In-Ga-Zn oxide (amorphous, 5:1:6 metal atomic ratio), O atom (bonded to 1 Ga and 3 Zn; 2.73 Å from the defect) at an O vacancy holding two H (charge +2; as one H on metal and a hydroxyl; the missing O was bonded to 2 In and 1 Ga; nearest metals Ga at 1.7 Å, In at 2.1 Å, Zn at 3.2 Å, In at 3.3 Å and Zn at 3.4 Å); LAK on r2SCAN geometries (remark: such values missed their lab check; a learned potential made the glass); ¹⁷O QCC (C_Q): 4.05 MHz
bare amorphous InGaZnO4, C atom (bonded to 3 H and C; 0.9 Å above the adsorbate-free surface's top heavy atom) of intact adsorbed Si(OEt)4, coverage 0.86 per nm²; r2SCAN ΔSCF on r2SCAN+rVV10 geometries (remark: not checked against measurements; one small patch, and a learned potential made the glass; at best metastable, as a reacted form is lower); core-level C 1s binding-energy shift (relative to C bonded to 3 H and C in gaseous Si(OEt)4): 0.36 eV; initial-state part of the C 1s shift (relative to C bonded to 3 H and C in gaseous Si(OEt)4): 1.61 eV; final-state (screening) part of the C 1s shift (relative to C bonded to 3 H and C in gaseous Si(OEt)4): -1.25 eV
gas-phase dissociative ionization e⁻ + InCl2(Me-amd) → InCl(Me-amd)⁺ + Cl + 2 e⁻, Me-amd: N,N'-dimethylacetamidinato; ωB97M-V//ωB97X-D3(BJ) (remark: not checked against measurements); minimum energy thermochemically required for the reaction at 0 K: 10.44 eV
surface dissociation step HCO* + * → CO* + H* on Co/Si-terminated CoSi(100); harmonic transition-state theory on rev-vdW-DF2 (remark: this method missed its lab check on barriers; the saddle is mainly another motion than the bond's breaking); log10 of the forward rate coefficient in s⁻¹ at 200 °C: 8.7; log10 of the forward rate coefficient in s⁻¹ at 300 °C: 9.6; log10 of the forward rate coefficient in s⁻¹ at 400 °C: 10.3; log10 of the site-normalized backward rate constant in s⁻¹ at unit coverages, 300 °C: 1.0
otherwise hydrogen-saturated 2×1 silicon (001) surface, band of the wag of SiH2 bonded to Ge and Si (one mode per cell) at the reacting site after the step Si2H6(g) → Si2H5* + H* (at the two atoms of one dimer (bare Si and bare Ge)), 2.4 nm² supercell; r2SCAN+rVV10 (remark: the product may have lower forms); share of the assigned vibration in the band: 66 %
MoO2Cl2 adsorbed on the (110) facet of Mo3Si with Si as the terminating layer; optB88-vdW//rev-vdW-DF2 (remark: the same calculation in rev-vdW-DF2 missed its lab check on binding energies); free energy of adsorption with harmonic vibrational contributions at 200 °C and 10 Pa: -1.50 eV; free energy of adsorption with harmonic vibrational contributions at 300 °C and 10 Pa: -1.20 eV; free energy of adsorption with harmonic vibrational contributions at 400 °C and 10 Pa: -0.91 eV
gas-phase reaction AsMe2(SMe) → AsMe2 + SMe; a collision-limit estimate on PBE0-D3(BJ) (remark: not checked against measurements); log10 k∞ (s⁻¹), upper bound, 200 °C: -9.8; log10 k∞ (s⁻¹), upper bound, 300 °C: -4.9; log10 k∞ (s⁻¹), upper bound, 400 °C: -1.5
one Ar atom on free-standing pristine monolayer InSe, in the van der Waals well; r2SCAN+rVV10; perpendicular distance to the sheet mid-plane: 5.88 Å; Ar Bader charge: -0.01 e; nearest-neighbor distance from guest Ar to sheet Se: 3.93 Å; nearest-neighbor distance from guest Ar to sheet In: 4.48 Å; maximum displacement d_max of any atom in the sheet: 0.01 Å; total magnetic moment: 0.00 μB
polar orthorhombic (Pca21) HfO2 with Cr on 6.25% of the cation sites and compensating vacancies on 1.56% of the O sites, stress-free, one quasi-random Hf30Cr2O63 cell, single domain, axis 1 the long one and 3 along the polarization as counted from fluorite; HSE06 (remark: not checked against measurements); stiffness coefficient C11: 338 GPa; stiffness coefficient C22: 404 GPa; stiffness coefficient C33: 386 GPa; stiffness coefficient C23: 128 GPa; stiffness coefficient C13: 93 GPa; stiffness coefficient C12: 133 GPa
α-cristobalite SiO2(101) surface with 4.9 single silanols/nm², etch step (*O)3Ti(OH) + HCl(g) → (*O)3TiCl + H2O(g) (HCl replacing OH; Ti in place of the reacting Si atom), 1.63 nm² supercell; rev-vdW-DF2//r2SCAN+rVV10 (remark: not checked against measurements); E_ads = E(surface + reactant) − E(surface) − E(reactant): -0.39 eV; reaction energy from separated reactants to separated products: -0.23 eV; adsorbed product complex energy with respect to the isolated reactants: -0.81 eV; energy required to desorb the volatile reaction product: 0.58 eV
β-Ga2O3 (C2/m) with H on 1.67% of the O sites (9.5×10²⁰ cm⁻³), periodic array of neutral dopants, site beside 3 Ga (1 of them tetrahedral), at the undoped r2SCAN lattice, site symmetry m, no spin-orbit coupling; HSE06 on r2SCAN geometries (remark: not checked against measurements; another form is close in energy, and other methods may prefer it); dopant-induced VB edge shift (host-core reference): -0.027 eV; remaining spectral weight at the top of the valence band: 93 %; H character at the top of the valence band: 0.1 %; shift of the conduction band minimum on doping, referenced to the host atomic cores: 0.004 eV; unfolded spectral weight of the conduction band minimum: 96 %; H character of the CBM: 1.0 %
isolated F⁰–Cu⁰ atom pair, lowest unrestricted SCF solution located; scalar-relativistic r2SCAN; net number of unpaired electrons at 0.45 Å: 0.00; net number of unpaired electrons at 0.5 Å: 0.00; net number of unpaired electrons at 0.6 Å: 0.00; net number of unpaired electrons at 0.7 Å: 0.00; net number of unpaired electrons at 0.8 Å: 0.00; net number of unpaired electrons at 0.9 Å: 0.00
clean m-HfO2(-111), N atom (bonded to 2 H and C, and to Hf of the surface; donating an H bond to O) of intact adsorbed aniline, coverage = 0.76/nm2; r2SCAN ΔSCF on r2SCAN+rVV10 geometries (remark: its lab check passed, but had no case like this); N 1s binding energy (referenced to the vacuum level of the adsorbate-free surface, calibrated to one measured line): 405.42 eV
polar orthorhombic (Pca21) Hf0.75Zr0.25O2, stress-free, one quasi-random Hf24Zr8O64 cell, uniform polarization reversal with the polar and spacer layers swapping roles; r2SCAN+rVV10 (remark: not checked against measurements; another path to the same state is lower); transition-state energy for polarization switching, relative to the initial polar state: 94.6 meV per formula unit
initially clean Cu(111) after adsorption of 4.6 F atoms per nm², surface unit cell of 0.66 nm²; RPBE//r2SCAN+rVV10 (remark: r2SCAN+rVV10 missed its lab check on level shifts); work function (WF): 5.37 eV; modification-induced work function change, ΔΦ: 0.70 eV
2H-WSe2 (space group P63/mmc) with Ta replacing 3.12% of the W atoms (5.0×10²⁰ cm⁻³), neutral dopants periodically arranged in the layered bulk, cell fixed to the undoped r2SCAN+rVV10 one, spin-orbit interaction omitted; TASK on r2SCAN+rVV10 geometries (remark: not checked against measurements; the sampled k-points may miss some valleys); distance of EF below the VB edge: 0.230 eV; CBM position above EF: 1.585 eV
wurtzite GaN with 33.3% In on the cation sublattice, (0001) film, in-plane biaxial strain +3%, a single quasi-random Ga32In16N48 configuration; r2SCAN+rVV10 (remark: this method missed its lab check); high-frequency dielectric constant perpendicular to the c axis: 6.51; high-frequency relative permittivity ε∞ along c: 6.51
CHCHCCHCH(ads) → CHCHC(ads) + C2H2(ads) on Al-terminated theta-CuAl2(001); harmonic transition-state theory on rev-vdW-DF2 (remark: this method missed its lab check on barriers; a much lower path may exist); log10 of the forward rate coefficient in s⁻¹ at 200 °C: -1.5; log10 of the forward rate coefficient in s⁻¹ at 300 °C: 1.0; log10 of the forward rate coefficient in s⁻¹ at 400 °C: 2.8; log10 of the site-normalized backward rate constant in s⁻¹ at unit coverages, 300 °C: 5.9
an O vacancy near the interface of Hf0.5Zr0.5O2/SiO2 on Si(001), 4.7 Å into the amorphous Hf0.5Zr0.5O2 from interface 3, the second interface of SiO2 with Hf0.5Zr0.5O2, at a site bonded to 2 Hf + 1 Zr, Fermi level at the VBM of Si, against O2 molecules; r2SCAN (remark: one site in one model; includes a wider rearrangement of the stack; not converged with the cell's size; not checked against measurements); ΔHf (q = +1): 6.36 eV
Ru(OH)(H2O)5⁺ (aq), oct., spin mult. 1; ωB97M-V/SMD//B3LYP-D4 with no outer waters; E(HOMO): -7.469 eV; E(LUMO) (may correspond to a diffuse state): 0.430 eV; solvation energy from a continuum solvent model: -342.8 kJ mol⁻¹; electric dipole moment μ (centre-of-mass origin): 5.68 D
a regular Si-Si bond with added O near the interface of Si4O5N2 on Si(001), 1.0 Å into the Si from interface 1; HSE06 (remark: one site in one model; shallow levels aren't counted); single stable charge state over the full range of EF in the Si gap: 0.00 e
*SiHOH → *SiOH + *H on Mo5Si3(110) (Si-terminated); harmonic transition-state theory on RPBE//rev-vdW-DF2 (remark: the barrier may be too low, as DFT didn't follow the whole path); log10 of the forward rate coefficient in s⁻¹ at 200 °C: 8.9; log10 of the forward rate coefficient in s⁻¹ at 300 °C: 9.5; log10 of the forward rate coefficient in s⁻¹ at 400 °C: 10.0; log10 of the site-normalized backward rate constant in s⁻¹ at unit coverages, 300 °C: 7.1
clean Co(0001) single-crystal surface, ordered monolayer of the phosphonic acid C12H27O3P (R-PO(OH)2 → RPO3* + H2, R = dodecyl), coverage 3.81 molecules nm⁻², 1 per surface cell; BEEF-vdW on rev-vdW-DF2 geometries (remark: not checked against measurements); SAM formation energy per molecule vs the unfunctionalized surface and gas-phase precursor (negative if exothermic): -1.24 eV; work function of the unfunctionalized surface: 5.14 eV
Ru (space group P63/mmc), randomly placed P atoms on Ru sites, 12.0 per 100 lattice sites, atoms at rest, averaged over directions; r2SCAN + Kubo-Greenwood on PBEsol geometries (remark: not checked against measurements); residual (zero-temperature) resistivity: 82.7 micro-ohm cm; residual resistivity per unit defect concentration: 6.9 μΩ cm per % of sites